Calculated properties

Within r2SCAN + SOC, BeZnSn2As4 (I-4) (remark: The undoped crystal's own electrons and holes change the coefficient by 10 μV/K or more up to 10¹⁸ per cm³ at 900 K, and the second set's often at heavier doping and lower temperature too. Those values hang on the gap, and on giving electrons and holes the same relaxation time. r2SCAN usually makes a gap too narrow. HSE06 gives these bands a gap of 1.09 eV) is found to have a Seebeck tensor component Saa at 600 K without doping of -312 uV/K, a Seebeck tensor component Saa at 900 K without doping of -190 uV/K, a thermoelectric power of the undoped crystal parallel to the c axis at 600 K of -166 uV/K and a thermoelectric power of the undoped crystal parallel to the c axis at 900 K of -9 uV/K.